First-principles data

At the DFT (r2SCAN) level, lanthanum replacing strontium (La_Sr) in tetragonal Sn3AlZn4Sr2 in P-4m2, #115 (substituted fraction x = 1/8) (remark: doubtful) shows a density of states within about 0.4 eV of the Fermi level of 0.215 states/eV per atom.

According to r2SCAN+SOC, a neutral Sc interstitial in Sc3Pt2Sn3 in P31m (24-atom cell) has a density of states within about 0.4 eV of the Fermi level of 0.452 states/eV per atom.

At the DFT-PBEsol level, phosphorus replacing nitrogen (P_N) (site 2 of 3) in monoclinic V2Ti6CN3 in Cm, #8 (dopant: P, 11.1%) shows a density of states within about 0.4 eV of the Fermi level of 0.654 states/eV per atom.

At the r2SCAN+SOC level, lithium replacing magnesium (Li_Mg) in hexagonal Ga3Pd2RhMg3 in P-62m, #189 (substituted fraction x = 1/9) shows a density of states within about 0.4 eV of the Fermi level of 0.393 states/eV per atom.

At the DFT (r2SCAN) level, indium replacing germanium (In_Ge) (4-fold site) in orthorhombic SnZn4La2Ge3 in C222, #21 (substituted fraction x = 1/9) shows a density of states within about 0.4 eV of the Fermi level of 0.353 states/eV per atom.

According to hybrid DFT (HSE06), a neutral Ba interstitial in Ba2Pt6GaAs in R-3m (30-atom cell) has a density of states within about 0.4 eV of the Fermi level of 0.248 states/eV per atom.

According to DFT-PBEsol, trigonal Ga3ZnY3Ge2 in P31m, #157 has a density of states within about 0.4 eV of the Fermi level of 0.381 states/eV per atom.

At the BEEF-vdW level, Ir substituting for Co in Y2Ru3CoSi4 in P-4m2 (1 in 4) shows a density of states within about 0.4 eV of the Fermi level of 0.506 states/eV per atom.